DFT results

Within r²SCAN, Pr2Ni2Sn (space group Immm, no. 71) (remark: 4f moments left out) is found to have a magnetic moment of 0.00 μB/atom.
Within r²SCAN, Mg15TaSi16O48 (space group Cm, no. 8) (remark: the magnetic order is undecided) is found to have a magnetic moment of 0.01 μB/atom.
Within r²SCAN+rVV10, HgCdS2 (space group P3m1) is found to have a formation energy of -0.49 eV/atom.
Within r²SCAN, ordered Cd0.5Zn0.5Te0.75Se0.25(210) surface (space group C2, no. 5) is found to have a surface energy of 0.30 J/m2.
Ru7IrO16(010) surface (space group Immm, no. 71) was studied in RPBE, where its adsorption energy of H by RPBE equals -0.979 eV.
Within HSE06, ZnPt3O6 (space group Cmmm, no. 65) is found to have a computed least direct gap of 1.28 eV.
Within r²SCAN+rVV10, Tm10S19 (space group P42/n, no. 86) is found to have a volume of 19.2 Å³/atom.
Within r²SCAN, SrMg15Te8S8(22-1) surface (space group C2, no. 5) is found to have a surface energy of 0.47 J/m2.
Within r²SCAN+rVV10, bronze-phase TiO2 is found to have a magnetic moment of 0.00 μB/atom.
Within r²SCAN+D4, AlGeSe (space group R-3m, no. 166) is found to have a density of 4.07 g/cm³ and an energy above competing phases of 12 meV/atom.
MoB3 (space group R-3m, no. 166) was studied in r²SCAN, where its computed band gap equals 0.00 eV.
Within r²SCAN, N in an interstitial position (N_i) in NbV2C2 (space group R-3m, no. 166) is found to have a binding energy of one added N atom of 1.07 eV, a volume that one added N atom takes up of 3.0 Å³ and a change of the cell's net moment with one N atom added of 0.00 μB.
BiSbS3 (space group Pnma) was studied in HSE06+D3, where its volume equals 23.3 Å³/atom.
Tl2BiTe3(001) surface (space group Immm, no. 71) was studied in RPBE, where its work function equals 4.66 eV.
The (130) surface of Ti3S (space group Cmcm) was studied in the study of adsorption in HSE06 (starting from r²SCAN's structures), where its adsorption energy of OH by HSE06 equals -2.38 eV, its adsorption energy of Cl by HSE06 equals -2.79 eV and its adsorption energy of Cl less that of OH by HSE06 equals -0.403 eV.
W3TeO12 (space group P1) was studied in HSE06, where its computed band gap equals 3.43 eV.